{"compound": "OH/NH-covered β-Si3N4(0001), with 6.0 OH nm⁻² and 6.0 NH nm⁻²", "system": "reaction OH* + Hacac → acac* + H2O (Hacac = acetylacetone (enol)), 1.50 nm² surface unit cell", "method": "rev-vdW-DF2//r2SCAN+rVV10", "remark": "not checked against measurements; the slab has a lower form", "ΔE, separated reactants → adsorbed products [eV]": -0.16, "reaction energy from the separated reactants to the separated products [eV]": 0.22, "desorption energy E_des of the gas-phase product [eV]": 0.37}
{"compound": "GaN (wurtzite), Ge content 12.5% of cation sites, compensating cation vacancies 4.17% of cation sites", "system": "zero stress, one Ga40Ge6N48 special quasirandom structure (SQS), single-domain", "method": "HSE", "remark": "not checked against measurements", "piezoelectric constant e33 [C m⁻²]": 0.79, "piezoelectric constant e31 [C m⁻²]": -0.37, "piezoelectric constant e15 [C m⁻²]": -0.29, "e31,f [C m⁻²]": -0.56}
{"compound": "amorphous multicomponent oxide with In, Ga and Zn cations in a mole ratio of 1:4:1", "system": "O atom (bonded to 1 Ga and 3 Zn at 1.86 to 2.19 Å), quenched structure 2, no defects", "method": "r²SCAN", "remark": "such values missed their lab check; a learned potential made the glass", "C_Q (e²qQ/h) of ¹⁷O [MHz]": 3.67, "ηQ": 0.79}
{"compound": "amorphous HfO2 with 6.7 OH per nm²", "system": "reaction [C2H5O]* + Ru(tmm)(CO)3 → [C2H5O]Ru(tmm)(CO)2* + CO (Ru(tmm)(CO)3 = tricarbonyl(trimethylenemethane)ruthenium) at a full inhibitor layer of ethanol (bound by EtOH + OH* → C2H5O* + H2O; 5.9 per nm²), less one molecule per cell,, 1.19 nm² cell", "method": "rev-vdW-DF2//r2SCAN+rVV10", "remark": "not checked against measurements; one patch of a glass that a learned potential made", "ΔE, separated reactants → adsorbed products [eV]": 1.82, "reaction energy from the separated reactants to the separated products [eV]": 2.23}
{"compound": "CH3C(O)O adsorbed on the Mo (111) facet", "method": "RPBE//rev-vdW-DF2", "remark": "the same calculation in rev-vdW-DF2 missed its lab check", "formation energy relative to CH4(g), H2O(g) and H2(g) [eV]": 1.09}
{"compound": "180° domain wall on the (10-10) plane in wurtzite Al0.417In0.583N", "system": "IDB* zigzag wall, one random alloy configuration, 216-site supercell", "method": "LDA on r2SCAN+rVV10 geometries", "remark": "not checked against measurements; the path didn't fully converge", "mean barrier for sideways motion of the flat domain wall by one step [mJ/m²]": 502}
{"compound": "titanium-containing Σ = 3 (111)[1-10] symmetrical tilt (coherent twin) boundary in face-centred cubic Cu", "system": "areal solute density 1.51 atoms/nm²", "method": "r²SCAN", "remark": "this method missed its lab check; the solute's site lies off the boundary plane", "energy change on moving the solute from its most stable bulk Cu site to the most stable segregation site (negative if bound) [eV]": 0.01}
{"compound": "zinc-blende BN", "system": "pair made of the nitrogen vacancy and the boron vacancy, charge -1, spin 1/2, about Cs symmetry, nucleus: B with 4 N at 1.47 to 1.59 Å, 3.05 Å from the atom with the most spin, mean of 2 alike", "method": "PBEsol on HSE06 geometries", "isotropic ¹¹B hyperfine coupling constant [MHz]": -3.87, "axial part b of the boron-11 hyperfine tensor (where A∥ = a + 2b) [MHz]": 0.82, "CQ(¹¹B) [MHz]": -1.17, "Voronoi spin population of the atom [electrons]": -0.001}